Calculated properties

Al2SbAs in P-4m2 by PBEsol → electron band mass 0.12 m_0
Mg3Ag2S4 in No. 215 by PET-OMat-S (machine-learned potential) → V/N 22.7 Å³/atom
beta-magnesium arsenide, biaxially strained by +1% in the (10-10) plane by PBEsol → unit-cell edge length c 6.744 Å, D_calc 3.481 g/cm^3, mean NN distance 2.659 Å, distance from magnesium to the closest atom in its first coordination shell 2.607 Å, d_max from Mg to its first coordination shell 2.933 Å, out-of-plane strain ε_⊥ for the (10-10) orientation -0.834 % [experiment: unstrained Mg3As2 (La2O3 type, P-3m1): a = 4.264, c = 6.738 Å; unstrained Mg3As2 (phase not stated): density = 3.148 g/cm³ (298 K)]
Li2MgMnPd4 in No. 166, biaxially strained by -1.2% in the (0001) plane by PBE → net magnetic moment μ 0.56 Bohr magnetons per atom
Sn2Zn2Se3Te in P4/mmm by PET-OMAD-S (machine-learned potential) → V/N 23.5 Å³/atom
β-zirconium by AM05 → DOS near E_F (about ±0.2 eV) 1.823 states/eV per atom, mean magnitude of the group velocity on the Fermi surface 4.024 10⁵ m/s
In3AlSb4 in No. 8, biaxially strained by +1% in the (010) plane by PBEsol → V/N 33.6 Å³/atom
MoReS2Te2 in No. 187, under 4.5 GPa by rev-vdW-DF2 → DOS near E_F (about ±0.2 eV) 0.362 states/eV per atom
W3MoGeSi7 in No. 8, biaxially strained by -1.2% in the (001) plane by LDA → DOS near E_F (about ±0.4 eV) 0.133 states/eV per atom
Bi2In2Se3Te3 in No. 8 by PBE+D3(BJ) → D_calc 6.993 g/cm^3, mean NN distance 2.776 Å, unit-cell parameter a 15.25 Å, cell parameter along the b axis 4.097 Å, unit-cell edge length c 9.704 Å, lattice parameter β (conventional cell) 97.00 °
In4SbAs3 in No. 215 by PBE → V/N 31.7 Å³/atom
wurtzite boron phosphide by r²SCAN+rVV10 → polycrystalline longitudinal sound velocity 11.67 km s⁻¹, transverse sound velocity v_t of the polycrystalline aggregate 7.671 km s⁻¹, θ_D^el 1105 K [experiment: BP (F-43m): Debye temperature = 985 K]
MgCd2Zn5Te8 in No. 156 by HSE06@PBE → calculated VBM–CBM gap 1.63 eV
In3GaAl2N6 in No. 156, biaxially strained by +1.5% in the (10-10) plane by HSE06@PBE → calculated VBM–CBM gap 1.06 eV
calcium hydride iodide, two-dimensional structure, using the CaHBr cell parameters by PBE → E_vac − E_CBM 2.95 eV
In3GaSb4 in P-43m by PBE → D_calc 5.368 g/cm^3, mean NN distance 2.780 Å, unit-cell parameter a 6.532 Å, mean bond length between the Sb site and its 4 nearest neighbours 2.830 Å
AgCuIn2 in Pmm2 by PBEsol → formation energy 0.10 eV/atom
TaNbTe8 in No. 89 by PBEsol → polycrystalline shear modulus in the Voigt-Reuss-Hill approximation 21.10 GPa, Young's modulus (Voigt–Reuss–Hill average) 53.61 GPa, C11 86.22 GPa, C12 20.07 GPa, C13 12.84 GPa, C33 86.33 GPa
CdGeS2 in I4/mcm, +2.25% uniaxial strain along [001] by SCAN → density of states at the Fermi level 0.361 states/eV per atom
Cd2ZnF6 in No. 71, under 6 GPa by PBEsol (remark: doubtful) → hole eff. mass (directional harmonic avg.) 3.349 m_0
SrCaZr2O6 in No. 123 by PBEsol → lowest zone-centre optic mode frequency (negative when imaginary) -157.9 cm^-1
monoclinic NaOH in P21/m, -1% uniaxial strain along [100] by PET-OMat-S (machine-learned potential) → strain energy 0.268 meV/atom, applied uniaxial stress (σ > 0 for tension) -0.805 GPa
MgZnO2 in No. 115, under 10 GPa by r²SCAN+D3(BJ) → V/N 11.0 Å³/atom
AuAgGa4 in No. 31, biaxially strained by +1.6% in the (010) plane by r2SCAN → DOS near E_F (about ±0.4 eV) 0.312 states/eV per atom